Computed values

compound & symmetry & case & functional & remark & result & experiment \\
\hline
monoclinic Pt$_3$Si & - & (100) plane strained biaxially by -3%, remaining dimensions unchanged & r2SCAN & - & avg. NN distance r$_{NN}$ 2.351 Å; shortest Si–X distance (X in the first shell) 2.305 Å; longest Si bond length in the first coordination shell 2.502 Å & - \\
Ge$_7$Si$_6$C$_3$ & R3m, #160 & - & PBEsol & - & cell volume per atom 17.3 Å3/atom & - \\
Br5Cs2Rh & P4/mmm & constrained to the Cs2RhCl5 lattice & PBEsol & doubtful & electronic density of states near the Fermi level (within about 0.2 eV) 0.668 states/eV per atom & - \\
Cu$_4$La$_4$As$_3$P & Imm2, #44 & - & PBEsol & - & cell volume per atom 20.4 Å3/atom & - \\
Au$_3$LiNaKP$_2$ & R3m, #160 & - & PBEsol & doubtful & 589 nm reflectivity 35.10 %; imaginary part of the refractive index at 589 nm 1.567 & - \\
AuNi$_2$Ti & P4/mmm, #123 & - & PBEsol & - & bulk modulus B$_0$ 200 GPa & - \\
Ga4N3P & Cm & - & r2SCAN & - & 589 nm reflectivity 21.90 %; real refractive index (589 nm) 2.750; real refractive index (193 nm) 2.751; imaginary part of the refractive index at 193 nm 1.707 & - \\
CuCN & P6mm & on the lattice of AuCN & r2SCAN & - & conduction-band effective mass 0.49 m_e & - \\
C$_4$H$_{10}$Se & P2$_1$, #4 & - & rVV10 & - & unit-cell parameter a 5.252 Å; b-axis length 4.974 Å; lattice constant c 10.69 Å; volumetric mass density 1.641 g/cm3; avg. NN distance r$_{NN}$ 1.152 Å; angle β between the conventional lattice vectors a and c 96.58 ° & - \\
LiScPdGe & P4/nmm & - & HSE06 & - & calculated band gap 0.00 eV & - \\
SnLa$_4$Se$_3$ & I4/mmm, #139 & -0.75% [110] uniaxial strain & PBEsol & - & cell volume per atom 29.0 Å3/atom & - \\
Gd2S3-type Y$_2$O$_3$ & Pnma, #62 & -1% [010] uniaxial strain & PBEsol & - & strain energy 1.259 meV/atom; uniaxial stress (tension positive) -3.070 GPa & - \\
InAuO$_2$ & P6$_3$/mmc, #194 & - & WC & - & electronic density of states near the Fermi level (within about 0.2 eV) 0.186 states/eV per atom & - \\
akimotoite (MgSiO3) & R-3 & - & AK13 & - & calculated direct band gap 8.155 eV & MgSiO3 (enstatite, Pbca): band gap = 8.8 eV (300 K, normal-incidence specular reflectance) \\
CrCs$_3$O$_8$ & I$\bar{4}$2m, #121 & - & PBEsol & - & highest spin moment of any atom 1.100 μB; median optical excitation energy 8.521 eV & - \\
MgO & Pm-3m & at 4 GPa & AFQMC & - & bulk modulus B$_0$ 168 GPa & MgO (periclase, Fm-3m) at ambient pressure: bulk modulus = 163 GPa \\
Co$_2$Fe$_2$Mn$_3$ & Fmmm, #69 & under 6 GPa & r2SCAN & doubtful: the run may have ended in a false, metastable or unconverged electronic or spin state & electronic density of states near the Fermi level (within about 0.2 eV) 0.899 states/eV per atom; DOS spin polarization near E$_F$ 33.07 %; highest spin moment of any atom 2.685 μB & - \\
SnTiZrSe$_6$ & P3m1, #156 & - & HSE06 & doubtful: it includes the strain energy of another functional's geometry & formation energy from the elements -1.04 eV atom⁻¹ & - \\
SnAs$_4$Se$_7$ & P$\bar{3}$m1, #164 & -1.2% [11$\bar{2}$0] uniaxial strain & r2SCAN+rVV10 & - & cell volume per atom 23.5 Å3/atom & - \\
Fe$_2$K$_6$O$_5$ & Cm, #8 & +1.6% [001] uniaxial strain & HSE06 & doubtful: the cell may not be fully relaxed & highest spin moment of any atom 3.574 μB; strain energy 0.560 meV/atom & - \\
triclinic CaGe$_2$O$_5$ & - & under 3 GPa & HSE06 & doubtful: two programs disagree under PBEsol & shortest Ge–X distance (X in the first shell) 1.738 Å & - \\
MgAl2O4 spinel & Fd-3m & -1.5% biaxial strain in the (110) plane & PBEsol & doubtful: two programs disagree under PBEsol & harmonic mean of the directional hole effective masses 1.840 m_e & - \\
Ti2Nb2Si3 & R-3m & - & PBEsol & - & cell volume per atom 16.5 Å3/atom & - \\
F & R$\bar{3}$m, #166 & under 2 GPa & HSE06+D3 & doubtful: two programs disagree under rVV10 & calculated band gap 5.75 eV & - \\
Hf$_2$LiN$_3$ & P$\bar{3}$m1, #164 & - & LDA & - & harmonic mean of the directional hole effective masses 0.726 m_e & - \\
Ni3AuInBi & P-6m2 & - & PET-OMat-S (machine-learned potential) & - & cell volume per atom 17.1 Å3/atom & - \\
PtAu$_5$ & P$\bar{6}$2m, #189 & - & rVV10 & - & calculated band gap 0.00 eV & - \\
Cu$_2$Ba$_2$STeF$_2$ & P4mm, #99 & - & LDA & doubtful: it includes the strain energy of another functional's geometry & formation energy from the elements -2.16 eV atom⁻¹ & - \\
Ga$_5$Mn$_2$Hf & I4/mmm, #139 & spin-restricted & r2SCAN & - & unit-cell parameter a 3.940 Å; lattice constant c 14.94 Å; volumetric mass density 9.124 g/cm3; avg. NN distance r$_{NN}$ 2.524 Å & - \\
ZnPtSr$_2$ & R3m, #160 & - & PBEsol & - & formation energy from the elements -0.56 eV atom⁻¹ & - \\
TiHfYKO$_6$ & F$\bar{4}$3m, #216 & under 4 GPa & GW (G0W0 from HSE06) & - & calculated band gap 4.37 eV & - \\
PbZrSn$_2$O$_6$ & P4mm, #99 & under 7.5 GPa & PBEsol & - & cell volume per atom 13.3 Å3/atom & - \\